Task: estimate the DFT (PBEsol) result for the solute Al on the (111) surface of Co [Fm-3m] (unreconstructed, with the B step (close-packed, with a triangular microfacet), on the vicinal (332) surface with terraces 11.3 Å wide, one Al per 7.3 Å of step, with Al in place of a step-edge Co atom).
Answer: height relative to the unrelaxed step edge 0.05 angstrom, lateral position relative to the bulk-terminated step edge (lower-terrace side positive) 0.04 angstrom and d_min(Al-Co) 2.48 angstrom